Calculated properties

Task: estimate the DFT (r2SCAN) result for CaYMg6 [Amm2].
Answer: plasma frequency 4.14 eV, r.m.s. Fermi speed 5.16 ×10⁵ m/s, electrical resistivity times electron MFP 15.7 ×10⁻¹⁶ Ω m², min. plasma freq. 3.98 eV, highest plasma frequency ωp in any direction 4.22 eV and ρ0λ along the best axis 15.5 ×10⁻¹⁶ Ω m²

Task: estimate the DFT (r2SCAN) result for YGa5Al [P4/mmm].
Answer: plasma frequency 7.02 eV, r.m.s. Fermi speed 10.4 ×10⁵ m/s, electrical resistivity times electron MFP 10.9 ×10⁻¹⁶ Ω m², min. plasma freq. 6.86 eV, highest plasma frequency ωp in any direction 7.34 eV and ρ0λ along the best axis 9.69 ×10⁻¹⁶ Ω m²

Task: estimate the DFT (r2SCAN) result for CaCuIn [P-62m].
Answer: plasma frequency 5.08 eV, r.m.s. Fermi speed 6.52 ×10⁵ m/s, electrical resistivity times electron MFP 13.8 ×10⁻¹⁶ Ω m², min. plasma freq. 4.60 eV, highest plasma frequency ωp in any direction 5.93 eV and ρ0λ along the best axis 10.2 ×10⁻¹⁶ Ω m²

Q: What does DFT (r2SCAN) give for Ti3NbGe2C2 [P3m1]?
A: The plasma frequency is 4.58 eV, the r.m.s. Fermi speed is 4.85 ×10⁵ m/s, the electrical resistivity times electron MFP is 12.6 ×10⁻¹⁶ Ω m², the min. plasma freq. is 3.38 eV, the highest plasma frequency ωp in any direction is 5.08 eV and the ρ0λ along the best axis is 10.4 ×10⁻¹⁶ Ω m².

Q: What does DFT (r2SCAN) give for La2Cu2Sn3 [Cmcm]?
A: The plasma frequency is 2.33 eV, the r.m.s. Fermi speed is 4.52 ×10⁵ m/s, the electrical resistivity times electron MFP is 44.2 ×10⁻¹⁶ Ω m², the min. plasma freq. is 1.51 eV, the highest plasma frequency ωp in any direction is 2.69 eV and the ρ0λ along the best axis is 34.1 ×10⁻¹⁶ Ω m².

Q: What does DFT (r2SCAN) give for Sr3Zn2In2 [C2/m]?
A: The plasma frequency is 3.20 eV, the r.m.s. Fermi speed is 4.54 ×10⁵ m/s, the electrical resistivity times electron MFP is 23.4 ×10⁻¹⁶ Ω m², the min. plasma freq. is 1.99 eV, the highest plasma frequency ωp in any direction is 4.44 eV and the ρ0λ along the best axis is 13.5 ×10⁻¹⁶ Ω m².

Task: estimate the DFT (r2SCAN) result for Pd3CuBe2 [P4/mmm].
Answer: plasma frequency 6.47 eV, r.m.s. Fermi speed 9.09 ×10⁵ m/s, electrical resistivity times electron MFP 11.5 ×10⁻¹⁶ Ω m², min. plasma freq. 6.38 eV, highest plasma frequency ωp in any direction 6.65 eV and ρ0λ along the best axis 9.54 ×10⁻¹⁶ Ω m²

Task: estimate the r²SCAN+rVV10 result for InTa2Te4 [Imm2].
Answer: plasma frequency 1.82 eV, r.m.s. Fermi speed 2.80 ×10⁵ m/s, electrical resistivity times electron MFP 43.3 ×10⁻¹⁶ Ω m², min. plasma freq. 0.60 eV, highest plasma frequency ωp in any direction 2.45 eV and ρ0λ along the best axis 24.1 ×10⁻¹⁶ Ω m²

Task: estimate the DFT (r2SCAN) result for ordered Ba0.5Ca0.5Mg3 [Amm2].
Answer: plasma frequency 3.23 eV, r.m.s. Fermi speed 4.32 ×10⁵ m/s, electrical resistivity times electron MFP 22.9 ×10⁻¹⁶ Ω m², min. plasma freq. 3.19 eV, highest plasma frequency ωp in any direction 3.26 eV and ρ0λ along the best axis 22.5 ×10⁻¹⁶ Ω m²

Q: What does DFT (r2SCAN) give for BaRh2Si2 [P2_1/c]?
A: The plasma frequency is 2.30 eV, the r.m.s. Fermi speed is 3.58 ×10⁵ m/s, the electrical resistivity times electron MFP is 35.2 ×10⁻¹⁶ Ω m², the min. plasma freq. is 1.48 eV, the highest plasma frequency ωp in any direction is 3.30 eV and the ρ0λ along the best axis is 18.2 ×10⁻¹⁶ Ω m².

Task: estimate the r²SCAN+rVV10 result for Cs6PtCl2 [Pnnm].
Answer: plasma frequency 0.50 eV, r.m.s. Fermi speed 2.49 ×10⁵ m/s, electrical resistivity times electron MFP 521 ×10⁻¹⁶ Ω m², min. plasma freq. 0.43 eV, highest plasma frequency ωp in any direction 0.60 eV and ρ0λ along the best axis 413 ×10⁻¹⁶ Ω m²

Q: What does DFT (r2SCAN) give for Sc4RhZn2Al [R-3m]?
A: The plasma frequency is 3.34 eV, the r.m.s. Fermi speed is 3.66 ×10⁵ m/s, the electrical resistivity times electron MFP is 18.0 ×10⁻¹⁶ Ω m², the min. plasma freq. is 3.16 eV, the highest plasma frequency ωp in any direction is 3.42 eV and the ρ0λ along the best axis is 17.0 ×10⁻¹⁶ Ω m².

Q: What does DFT (r2SCAN) give for Fe3GeC [C2/c]?
A: The plasma frequency is 1.38 eV, the r.m.s. Fermi speed is 2.03 ×10⁵ m/s, the electrical resistivity times electron MFP is 56.4 ×10⁻¹⁶ Ω m², the min. plasma freq. is 1.10 eV, the highest plasma frequency ωp in any direction is 1.56 eV and the ρ0λ along the best axis is 44.7 ×10⁻¹⁶ Ω m².

Task: estimate the DFT (r2SCAN) result for ScCo2RuB [P4/mmm].
Answer: plasma frequency 2.71 eV, r.m.s. Fermi speed 3.05 ×10⁵ m/s, electrical resistivity times electron MFP 23.0 ×10⁻¹⁶ Ω m², min. plasma freq. 2.59 eV, highest plasma frequency ωp in any direction 2.94 eV and ρ0λ along the best axis 19.7 ×10⁻¹⁶ Ω m²

Task: estimate the DFT (r2SCAN) result for Ta3VMo [C2/m].
Answer: plasma frequency 3.55 eV, r.m.s. Fermi speed 3.18 ×10⁵ m/s, electrical resistivity times electron MFP 13.8 ×10⁻¹⁶ Ω m², min. plasma freq. 3.25 eV, highest plasma frequency ωp in any direction 4.06 eV and ρ0λ along the best axis 10.9 ×10⁻¹⁶ Ω m²

Q: What does DFT (r2SCAN) give for Y2RhSb [Amm2]?
A: The plasma frequency is 1.78 eV, the r.m.s. Fermi speed is 3.08 ×10⁵ m/s, the electrical resistivity times electron MFP is 54.3 ×10⁻¹⁶ Ω m², the min. plasma freq. is 0.85 eV, the highest plasma frequency ωp in any direction is 2.16 eV and the ρ0λ along the best axis is 35.8 ×10⁻¹⁶ Ω m².

Q: What does DFT (r2SCAN) give for BiAm3O3 [C2/m]?
A: The plasma frequency is 2.17 eV, the r.m.s. Fermi speed is 2.48 ×10⁵ m/s, the electrical resistivity times electron MFP is 45.3 ×10⁻¹⁶ Ω m², the min. plasma freq. is 0.69 eV, the highest plasma frequency ωp in any direction is 3.61 eV and the ρ0λ along the best axis is 22.0 ×10⁻¹⁶ Ω m².

Task: estimate the DFT (r2SCAN) result for Hf2Ir5Pt [Pbam].
Answer: plasma frequency 4.63 eV, r.m.s. Fermi speed 5.06 ×10⁵ m/s, electrical resistivity times electron MFP 12.5 ×10⁻¹⁶ Ω m², min. plasma freq. 4.11 eV, highest plasma frequency ωp in any direction 5.08 eV and ρ0λ along the best axis 10.3 ×10⁻¹⁶ Ω m²

Q: What does DFT (r2SCAN) give for six-layer hexagonal barium ruthenate?
A: The plasma frequency is 1.54 eV, the r.m.s. Fermi speed is 2.30 ×10⁵ m/s, the electrical resistivity times electron MFP is 51.4 ×10⁻¹⁶ Ω m², the min. plasma freq. is 1.24 eV, the highest plasma frequency ωp in any direction is 2.01 eV and the ρ0λ along the best axis is 32.0 ×10⁻¹⁶ Ω m².

Q: What does DFT (r2SCAN) give for CaY2Zn2 [P4/mbm]?
A: The plasma frequency is 2.38 eV, the r.m.s. Fermi speed is 2.61 ×10⁵ m/s, the electrical resistivity times electron MFP is 25.4 ×10⁻¹⁶ Ω m², the min. plasma freq. is 1.63 eV, the highest plasma frequency ωp in any direction is 3.42 eV and the ρ0λ along the best axis is 14.4 ×10⁻¹⁶ Ω m².

Task: estimate the DFT (r2SCAN) result for Ta2ZnGa2Al3 [P-4m2].
Answer: plasma frequency 3.38 eV, r.m.s. Fermi speed 5.40 ×10⁵ m/s, electrical resistivity times electron MFP 23.8 ×10⁻¹⁶ Ω m², min. plasma freq. 3.24 eV, highest plasma frequency ωp in any direction 3.65 eV and ρ0λ along the best axis 20.6 ×10⁻¹⁶ Ω m²

Q: What does DFT (r2SCAN) give for RuAl3 [Cmcm]?
A: The plasma frequency is 4.21 eV, the r.m.s. Fermi speed is 5.24 ×10⁵ m/s, the electrical resistivity times electron MFP is 16.8 ×10⁻¹⁶ Ω m², the min. plasma freq. is 2.73 eV, the highest plasma frequency ωp in any direction is 5.50 eV and the ρ0λ along the best axis is 10.0 ×10⁻¹⁶ Ω m².

Task: estimate the DFT (r2SCAN) result for trinickel boride (Ni3B) [Cmcm].
Answer: plasma frequency 4.52 eV, r.m.s. Fermi speed 3.41 ×10⁵ m/s, electrical resistivity times electron MFP 8.58 ×10⁻¹⁶ Ω m², min. plasma freq. 4.25 eV, highest plasma frequency ωp in any direction 4.68 eV and ρ0λ along the best axis 8.17 ×10⁻¹⁶ Ω m²

Q: What does DFT (r2SCAN) give for Ti2Fe3 [I4/mmm]?
A: The plasma frequency is 3.98 eV, the r.m.s. Fermi speed is 3.53 ×10⁵ m/s, the electrical resistivity times electron MFP is 12.0 ×10⁻¹⁶ Ω m², the min. plasma freq. is 3.90 eV, the highest plasma frequency ωp in any direction is 4.01 eV and the ρ0λ along the best axis is 11.2 ×10⁻¹⁶ Ω m².